Calculations on a (001)-oriented orthorhombic ZrTi₂Bi surface [Cmcm, orthorhombic] with DFT-r2SCAN yield a work function φ of 3.8 eV.
With DFT-r2SCAN, we obtain for the (001) surface of Zr2Se2S [C2/m] a work function φ of 3.3 eV.
With r2SCAN+rVV10, we obtain for the (010) surface of Hf2Sb3Te [Pnnm] a work function φ of 4.3 eV.
Calculations on a (10-10)-oriented hexagonal ordered Sc₁.₅In₀.₅N surface [P6₃/mmc, hexagonal] with DFT-r2SCAN yield a work function φ of 3.2 eV.
With DFT-r2SCAN, we obtain for a (100)-oriented cubic Ti₃V₃C surface [Fd-3m, cubic] a work function φ of 3.5 eV.
Calculations on a (311)-oriented cubic CaB₁₂ surface [Fm-3m, cubic] with r2SCAN+rVV10 yield a work function φ of 3.9 eV.
With r2SCAN+D4, we obtain for a (010)-oriented orthorhombic Ta₃SiTe₆ surface [Pnma, orthorhombic] a work function φ of 4.8 eV.
Calculations on the (211) surface of Sc2BiTe [Pbcm] with DFT-r2SCAN yield a work function φ of 2.9 eV.
With DFT-r2SCAN, we obtain for a (021)-oriented orthorhombic ScNiZn surface [Cmcm, orthorhombic] (NSP calculation) a work function φ of 3.3 eV.
Calculations on a (01-11)-oriented trigonal Ti₃MoIr₂ surface [P-3m1, trigonal] with DFT-r2SCAN yield a work function φ of 3.8 eV.
Calculations on a (101)-oriented orthorhombic TiPtSi surface [Pnma, orthorhombic] with r2SCAN+rVV10 yield a work function φ of 4.2 eV.
With DFT-r2SCAN, we obtain for a (014)-oriented monoclinic Mn₄Pt₁₀ZnGe surface [P2/m, monoclinic] a work function φ of 5.0 eV.
Calculations on a (10-10)-oriented hexagonal CdZr₄N₃ surface [P6₃/mmc, hexagonal] with DFT-r2SCAN yield a work function φ of 3.1 eV.
Calculations on a (131)-oriented orthorhombic MoIr₅ surface [Cmmm, orthorhombic] with DFT-r2SCAN yield a work function φ of 5.3 eV.
Calculations on the (10-14) surface of LiY3Zn2 [P-3m1] with DFT-r2SCAN yield a work function φ of 3.5 eV.
With r2SCAN+rVV10, we obtain for a (11-22)-oriented hexagonal Zr₅Pb₃ surface [P6₃/mcm, hexagonal] a work function φ of 3.9 eV.
Calculations on a (11-23)-oriented hexagonal TiPtGa surface [P6₃/mmc, hexagonal] with DFT-r2SCAN yield a work function φ of 4.2 eV.
Calculations on a (211)-oriented cubic TiMoTc₂ surface [Fm-3m, cubic] with r2SCAN+rVV10 yield a work function φ of 4.1 eV.
With DFT-r2SCAN, we obtain for the (211) surface of Ta4ZnB [P4/nbm] a work function φ of 4.6 eV.
With DFT-r2SCAN, we obtain for a (10-10)-oriented hexagonal Ti₄GaC₃ surface [P6₃/mmc, hexagonal] a work function φ of 3.9 eV.
With DFT-r2SCAN, we obtain for a (01-11)-oriented trigonal BaCu₄S₄ surface [P-3m1, trigonal] a work function φ of 3.8 eV.
With DFT-r2SCAN, we obtain for a (110)-oriented cubic Ti₆IrZn surface [Pm-3, cubic] a work function φ of 3.4 eV.
Calculations on a (001)-oriented orthorhombic Li₃Sr₂Sn₅ surface [Ibam, orthorhombic] with DFT-r2SCAN yield a work function φ of 3.8 eV.
With DFT-r2SCAN, we obtain for a (110)-oriented tetragonal ordered RhIn₀.₂Ga₀.₈ surface [P4/mmm, tetragonal] a work function φ of 4.8 eV.